Computed values

A sheet of InTe (R-3m) (2 layers) was studied in HSE06+D3, where its ionization energy equals 5.46 eV.
A neutral Cd antisite on the Ge site in Cd<sub>2</sub>SrGe<sub>2</sub> (I4/mmm, no. 139) (25-atom cell) was studied in DFT (PBEsol), where its electronic density of states near the Fermi level (within about 0.4 eV) equals 0.313 states/eV per atom.
Within HISS, the (11-20) surface of Na3LaCl6 (R-3) (10.5 Å film) is found to have a calculated band gap of 6.36 eV.
Within r²SCAN+rVV10, a neutral N vacancy (site 1 of 3) in PbN3Cl (P21/m) (40-atom cell, from the pure elements) is found to have a formation enthalpy of 0.33 eV.
Within HSE03, Fe2Co2Al7 (C2/m) is found to have a net spin moment of 0.54 μ_B/atom.
Within hybrid DFT (HSE06), Ru substituting for In (next to 4 P) in In4NP3 (Amm2) (1 in 16) is found to have a calculated energy gap between occupied and unoccupied states of 0.000 eV.
Within r²SCAN+D3(BJ), a nanosheet of TiP<sub>2</sub>O<sub>6</sub>F<sub>2</sub> (P-3m1, no. 164) (1 layer) is found to have an energy of cleavage of 0.28 J/m2.
Sc<sub>2</sub>TeSe (P-6m2, no. 187) was studied in PET-OMat-S (machine-learned potential) (remark: without LO-TO splitting), where its highest Γ-point phonon frequency equals 237 cm^-1.
CaSr<sub>5</sub> (P-62m, no. 189) was studied in hybrid DFT (HSE06), where its mean atomic volume equals 55.2 Å^3/atom.
Bi incorporated on the As sublattice in Ni<sub>9</sub>Hf<sub>2</sub>As (P4/mmm, no. 123) (1 in 4) was studied in PET-OMat-S (machine-learned potential), where its substitutional energy equals 1.38 eV.
Within DFT (r2SCAN), RbICl (Cmcm, no. 63) is found to have a mean atomic volume of 45.0 Å^3/atom.
Within HISS, Na incorporated on the Zr sublattice in Cu<sub>2</sub>Zr<sub>2</sub>GeSiP<sub>2</sub> (P-4m2, no. 115) (1 in 8) is found to have an electronic density of states near the Fermi level (within about 0.4 eV) of 0.165 states/eV per atom.
Cl incorporated on the F sublattice in K<sub>3</sub>SeO<sub>4</sub>F (I4/mcm, no. 140) (1 in 4) was studied in DFT (r2SCAN), where its cell length a equals 7.493 Å, its cell parameter along the c axis equals 11.41 Å, its ⟨d⟩ from the doped site to its 6 NNs equals 2.986 Å and its volume change per atom equals 5.744 %.
Within r²SCAN+D3(BJ), TaSe2 (P-6m2) is found to have a cell length a of 3.449 Å and a cell parameter along the c axis of 25.70 Å. Experimentally, it has a = 3.43 Å (4Ha).
Re incorporated on the Hg sublattice in SnHgCu<sub>2</sub>Te<sub>4</sub> (I-42m, no. 121) (1 in 4) was studied in DFT (r2SCAN) (remark: doubtful: the moment doesn't fit the electron count, so bands are partly filled on this k-mesh), where its total spin magnetic moment of the cell equals 0.630 μ_B and its largest single-site spin moment (m<sub>max</sub>) equals 0.384 μ_B.
Within DFT (PBEsol), Co<sub>3</sub>Lu (C2/m, no. 12) is found to have a cell length a of 8.384 Å, a unit cell dimension b of 4.840 Å and a cell parameter along the c axis of 8.394 Å.
Within HSE12s, a (100)-oriented Ni<sub>2</sub>Pt<sub>6</sub>Nb surface (C2/m, no. 12) (5.5 Å film) is found to have a calculated band gap of 0.00 eV.
Within DFT (PBEsol), a (100) film of MgNi2Si2 (about 11 Å thick (on the ordered crystal's own axes), with Cd for the outermost Mg) is found to have a vacuum work function of 4.85 eV.
InZn<sub>2</sub>Au<sub>2</sub> (I4/mmm, no. 139) was studied in DFT (r2SCAN), where its electronic density of states near the Fermi level (within about 0.4 eV) equals 0.309 states/eV per atom.
Fe<sub>6</sub>SiGe<sub>2</sub> (P-62m, no. 189) was studied in DFT (PBEsol), where its transverse acoustic velocity v<sub>T</sub> in polycrystalline form equals 2.876 km s⁻¹ and its elastic Debye temperature θ<sub>D</sub> equals 423.7 K.
Al<sub>5</sub>In (P4/mmm, no. 123) was studied in DFT (PBEsol), where its electronic density of states near the Fermi level (within about 0.2 eV) equals 0.441 states/eV per atom.
Cu incorporated on the Mn sublattice in Ga<sub>5</sub>Mn<sub>2</sub> (P4/mbm, no. 127) (1 in 12) was studied in DFT (PBEsol), where its electronic density of states near the Fermi level (within about 0.4 eV) equals 0.458 states/eV per atom, its degree of spin polarisation around E<sub>F</sub> equals -16.68 %, its total spin magnetic moment of the cell equals 20.97 μ_B and its largest single-site spin moment (m<sub>max</sub>) equals 2.180 μ_B.
Within hybrid DFT (HSE06), the (10-10) surface of Sc3Cu4Si2 (P-62m) (21.9 Å film) is found to have a calculated band gap of 0.00 eV.
Within hybrid DFT (HSE06), a (100)-oriented Al<sub>2</sub>ZrSi surface (I4/mmm, no. 139) (7.7 Å film) is found to have a vacuum work function of 4.34 eV.
Within DFT (r2SCAN), Ru incorporated on the Co sublattice in Ni<sub>3</sub>PdCo<sub>2</sub>Fe<sub>6</sub> (P2/m, no. 10) (1 in 4) is found to have an electronic density of states near the Fermi level (within about 0.4 eV) of 0.793 states/eV per atom, a degree of spin polarisation around E<sub>F</sub> of -53.04 %, a total spin magnetic moment of the cell of 43.95 μ_B and a largest single-site spin moment (m<sub>max</sub>) of 2.904 μ_B.
Within rVV10, a nanosheet of Sn<sub>2</sub>TiS<sub>2</sub>Se<sub>4</sub> (C2/m, no. 12) (2 layers) is found to have a calculated band gap of 0.00 eV.
Within r²SCAN+D3(BJ), the neutral Si vacancy in clinohedrite (CaH<sub>2</sub>ZnSiO<sub>5</sub>) (40-atom cell) is found to have a total spin magnetic moment of the cell of 2 μ_B and a largest single-site spin moment (m<sub>max</sub>) of 0.701 μ_B.
Within mBEEF, vanadium incorporated on the Ti sublattice in wurtzite-derived TiZnN<sub>2</sub> (1 in 8) is found to have a total spin magnetic moment of the cell of 1 μ_B and a largest single-site spin moment (m<sub>max</sub>) of 0.955 μ_B.
Within hybrid DFT (HSE06), Zr<sub>6</sub>C<sub>3</sub>O<sub>2</sub> (C2/m, no. 12) is found to have a calculated band gap of 0.00 eV.
Pt incorporated on the Ni sublattice (site 3 of 3) in Ni<sub>3</sub>RhFe<sub>4</sub> (Pmma, no. 51) (1 in 12) was studied in DFT (r2SCAN), where its electronic density of states near the Fermi level (within about 0.4 eV) equals 0.750 states/eV per atom, its degree of spin polarisation around E<sub>F</sub> equals -55.94 %, its total spin magnetic moment of the cell equals 56.19 μ_B and its largest single-site spin moment (m<sub>max</sub>) equals 3.012 μ_B.
Within r²SCAN+rVV10, a nanosheet of Sn<sub>2</sub>O<sub>3</sub> (R-3, no. 148) (1 layer) is found to have an energy of cleavage of 0.25 J/m2.
NbTiHf<sub>2</sub>Si<sub>8</sub> (Pm, no. 6) was studied in v2-sregTM, where its electronic density of states near the Fermi level (within about 0.4 eV) equals 0.364 states/eV per atom.